DFT results

ZrNi5Al4 (space group P4/mmm) by r²SCAN → electronic density of states at the Fermi level N(E_F) 0.57 per eV per atom
silver palladium selenide Ag3Pd3Se8 (space group R-3m) by r²SCAN → bulk resistivity times mean free path along the axis where the product is largest 26.7 ×10⁻¹⁶ Ω m²
lanthanum palladium aluminum silicide La2Pd4AlSi3 (space group P-4m2) by r²SCAN → elastic modulus c11 190 GPa, elastic modulus c12 74.8 GPa, elastic modulus c13 105 GPa, elastic modulus c33 169 GPa, elastic modulus c44 63.7 GPa, elastic modulus c66 29.3 GPa
Y5Si3H (space group P63/mcm) by r²SCAN → unscreened free-electron (Drude) plasma energy 2.14 eV, unscreened plasma energy (minimum over polarisation directions) 1.81 eV, lowest plasmon energy 14.66 eV, solar-weighted absorptance of an optically thick sample 55 %, visible light transmission (VLT) through a 10 nm film 29 %, width of the hyperbolic frequency range 0.00 eV
sodium chromium thorium oxide NaCr2ThO8 (space group I-4m2) by r2SCAN+U → calculated VBM–CBM gap 0.6 eV
Hf2MoZn2 (space group Cmmm) by r²SCAN → shear modulus G 38.1 GPa, E-modulus 104 GPa, transverse contraction ratio 0.37, ρ 10.9 g/cm³, bulk modulus (K) 127 GPa, A^U 0.71
Cu2Pt(NH3)2(CN)6 (space group P-3m1) by r2SCAN+rVV10 → energy offset between the first and second valence bands 0.00 eV
francium potassium rhodium fluoride Fr2KRhF6 (space group Fm-3m) by r²SCAN → average Fr Bader charge 0.94 e, average K Bader charge 0.89 e, average Rh Bader charge 1.65 e, average F Bader charge -0.74 e